formula & case & method & remark & k$_{iz}$ (Maxwellian, T$_e$ = 2 eV) [m³/s] & k$_{iz}$ (Maxwellian, T$_e$ = 3 eV) [m³/s] & k$_{iz}$ (Maxwellian, T$_e$ = 5 eV) [m³/s] & k$_{iz}$ (Maxwellian, T$_e$ = 10 eV) [m³/s] \\
\hline
gaseous As(NMe2)3 & name: tris(dimethylamino)arsine & binary-encounter-Bethe (BEB) theory on G0W0 levels//ωB97X-D3(BJ) & not checked against measurements & 1.2e-15 & 8e-15 & 4.5e-14 & 2.2e-13 \\
gaseous Sn(NHMe)(NEtMe) & name: (ethylmethylamido)(methylamido)tin & binary-encounter-Bethe (BEB) theory on G0W0 levels//ωB97X-D3(BJ) & not checked against measurements & 1.1e-15 & 6.8e-15 & 3.7e-14 & 1.7e-13 \\
gaseous CaF & name: calcium monofluoride & binary-encounter-Bethe (BEB) theory on G0W0 levels//ωB97X-D3(BJ) & not checked against measurements & 2.2e-15 & 7.9e-15 & 2.5e-14 & 6.9e-14 \\
gaseous Ru(acac)(CO) & name: (acetylacetonato)(carbonyl)ruthenium & binary-encounter-Bethe (BEB) theory on G0W0 levels//ωB97X-D3(BJ) & not checked against measurements & 1.2e-15 & 7.6e-15 & 4e-14 & 1.9e-13 \\